Task: estimate the HSE06 result for Sn substituting for Ge in La3Al4Ge2 [C2/m] (1 in 6).
Answer: D(E) averaged from about 0.4 eV below to about 0.4 eV above E_F 0.296 states/eV per atom

Task: estimate the r2SCAN result for a neutral O interstitial defect in FePt₂Ni₅ [Cmmm, No. 65] (32 atoms/cell) (remark: doubtful).
Answer: total magnetic moment per cell 32.15 Bohr magnetons

Task: estimate the r2SCAN result for O replacing B in ditungsten boride [I4/mcm, No. 140] (12.5% O doping).
Answer: a 5.529 angstrom, cell parameter along the c axis 4.833 angstrom, mean dopant–neighbour distance over the 10 closest atoms 2.425 angstrom and lattice volume change on a per-atom basis 0.386 %

Task: estimate the r2SCAN+SOC result for a (0001)-oriented Ag₃Te surface [P6₃/mmc, No. 194] (film 9.5 angstroms in thickness).
Answer: work function φ 4.23 eV

Task: estimate the DD-r2SCANH result for a neutral P-site vacancy in Na₃MgHP₂O₈ [P1̄, No. 2] (45 atoms/cell).
Answer: theoretical highest occupied to lowest unoccupied eigenvalue gap 7.167 eV, total magnetic moment per cell 1 Bohr magnetons and largest atomic spin magnetic moment 0.866 Bohr magnetons

Q: What does r2SCAN0 give for Ge replacing As in CsKAs₂P [Fmmm, No. 69] (site fraction 1/12)?
A: The theoretical largest spacing between adjacent energy levels near the Fermi level is 1.133 eV, the theoretical highest occupied to lowest unoccupied eigenvalue gap is 1.133 eV, the total magnetic moment per cell is 1 Bohr magnetons and the largest atomic spin magnetic moment is 0.183 Bohr magnetons.

Q: What does PBEsol give for the (010) surface of Cs4PtO4 [C2/m] (9.9 Å film)?
A: The D(E) averaged from about 0.2 eV below to about 0.2 eV above E_F is 1.222 states/eV per atom.

Q: What does HSE06 give for Pb replacing In (site 3 of 4) in AgIn₄Bi [Pm, No. 6] (25% Pb doping)?
A: The D(E) averaged from about 0.4 eV below to about 0.4 eV above E_F is 0.396 states/eV per atom.

Task: estimate the r2SCAN+rVV10 result for the (110) surface of VN [I41md] (4.7 Å film).
Answer: conduction band minimum below the vacuum level 3.14 eV

Task: estimate the r2SCAN result for a (101)-oriented Mn₂FeB₂ surface [P4/mbm, No. 127] (film 9.0 angstroms in thickness) (remark: doubtful).
Answer: surface formation energy 3.02 J m-2

Q: What does HSE06+D3 give for Bi₄Sb₂Se₉ [P1̄, No. 2]?
A: The mean Sb–neighbor distance (6 nearest neighbors) is 2.901 angstrom.

Task: estimate the r2SCAN+rVV10 result for Ta₂NbMoCo₂ [Fmm2, No. 42].
Answer: theoretical E_gap 0.00 eV

Task: estimate the DD-r2SCANH+SOC result for La₄H₃FCl₈ [Imm2, No. 44].
Answer: theoretical E_gap 6.92 eV

Task: estimate the r2SCAN result for In replacing Ge (site 3 of 3) in Ca₂NbPt₃Ge₄ [C222, No. 21] (site fraction 1/12).
Answer: D(E) averaged from about 0.4 eV below to about 0.4 eV above E_F 0.441 states/eV per atom

Task: estimate the r2SCAN+D3(BJ)-ATM result for a neutral Ti vacancy (site 2 of 3) in Ti10Si7 [P-31m] (34-atom cell, Si-rich).
Answer: E_f 1.87 eV

Task: estimate the rMS-RPBEl result for Ge substituting for Ga in GaS [R-3m] (1 in 14) (remark: doubtful: it includes the strain energy of another functional's geometry).
Answer: substitutional energy 2.01 eV

Q: What does HSE06 give for a thin film exposing the (010) face of lead(IV) sulfide (thickness ~10 Å, Mn replacing the outermost Pb atoms) (remark: doubtful)?
A: The theoretical E_gap is 0.48 eV.

Task: estimate the PBEsol result for a (101̄0)-oriented ThIrAl surface [P6̄2m, No. 189] (film 6.2 angstroms in thickness).
Answer: work function φ 2.89 eV

Q: What does r2SCAN+rVV10 give for Ni replacing Fe (site 2 of 2) in Fe₂CoPt₃ [P4/mmm, No. 123] (25% Ni doping)?
A: The D(E) averaged from about 0.4 eV below to about 0.4 eV above E_F is 0.777 states/eV per atom, the spin polarization around the Fermi energy is -60.14 %, the total magnetic moment per cell is 16.7 Bohr magnetons and the largest atomic spin magnetic moment is 3.250 Bohr magnetons.

Task: estimate the DD-r2SCANH result for Y₄Zn₂Ge₂AsN₇ [P1, No. 1] (middle pair) (remark: doubtful: the cells may differ in a second way, such as a distortion that only some of them made, so their differences needn't come from the stated change).
Answer: theoretical largest spacing between adjacent energy levels near the Fermi level 2.301 eV and theoretical highest occupied to lowest unoccupied eigenvalue gap 2.301 eV

Q: What does r2SCAN give for BaMgPH [P4/nmm, No. 129]?
A: The atomic volume is 22.1 A^3/atom.

Task: estimate the mBEEF result for a neutral H interstitial defect in Zr₅Ag [P4/mmm, No. 123] (Ag-rich case, periodic cell with 24 atoms) (remark: doubtful: it includes the strain energy of another functional's geometry).
Answer: E_f -0.62 eV

Task: estimate the r2SCAN result for Rh₂CuAl [Fm3̄m, No. 225].
Answer: D(E) averaged from about 0.4 eV below to about 0.4 eV above E_F 0.911 states/eV per atom

Task: estimate the PBEsol result for a (100)-oriented Sr₂Cu₂ZnO₂Se₂ surface [I4/mmm, No. 139] (film 4.0 angstroms in thickness).
Answer: conduction band minimum below the vacuum level 2.95 eV

Q: What does HISS give for a two-dimensional structure of Mo₂ReSSe₅ [Cm, No. 8] (1-layer) (remark: doubtful: the average over energy may be far from the value at the Fermi level itself, and can even change the other way)?
A: The D(E) averaged from about 0.2 eV below to about 0.2 eV above E_F is 0.526 states/eV per atom.

Task: estimate the HSE06 result for a (11-20) film of Y3C (about 7 Å thick).
Answer: D(E) averaged from about 0.2 eV below to about 0.2 eV above E_F 0.579 states/eV per atom

Task: estimate the WC result for a (101̄0)-oriented Sr₂Mg₆Zn₃ surface [P6̄2m, No. 189] (film 22.1 angstroms in thickness) (remark: doubtful: it includes the strain energy of another functional's geometry).
Answer: surface formation energy 0.87 J m-2

Q: What does r2SCAN give for a neutral Nb vacancy in a sheet of NbSn2S6 (36-atom cell)?
A: The D(E) averaged from about 0.4 eV below to about 0.4 eV above E_F is 0.400 states/eV per atom.

Q: What does LDA give for a sheet of PtS2Cl2 [C2/m] (1 layer)?
A: The conduction band minimum below the vacuum level is 6.26 eV.

Q: What does PBEsol give for CaAgGa₄ [C2/m, No. 12]?
A: The B_0 is 63 GPa.

Task: estimate the HSE06 result for the (10-10) surface of PdNi5 [P-3m1] (6.6 Å film).
Answer: theoretical E_gap 0.00 eV

Task: estimate the MS-PBEl result for a thin film exposing the (101) face of Sc₃PdGa₂ (thickness ≈ 9 Å, indexed as {310} in the underlying cubic cell, Al substituted for the outermost Ga).
Answer: D(E) averaged from about 0.2 eV below to about 0.2 eV above E_F 0.743 states/eV per atom